[PBE] Sc2InN3 (space group I4/mmm, tetragonal), -1% (001) biaxial strain: frequency of the lowest Γ-point optical mode (negative values denote imaginary frequencies) = 133.2 cm-1
[PBE] HfTi3Si4 (space group P21/m): density of states within about 0.4 eV of the Fermi energy = 0.401 states/eV per atom
[r2SCAN] Ba3ZrHf2O9 (space group P-3m1, trigonal): stiffness matrix element C33 = 296.7 GPa, stiffness matrix element C44 = 114.1 GPa
[PBEsol] CsKHCl (space group P4mm), +2.4% uniaxial strain along [001], other dimensions held (remark: without LO-TO splitting): highest-frequency Γ mode without LO–TO splitting = 549 cm-1